Al3Pb (space group Pm-3m) was studied in rSCAN (remark: doubtful: the cell and its end members may not have kept one structure), where its ΔE_mix vs. Fm-3m Pb and Fm-3m Al equals 376.8 meV atom⁻¹.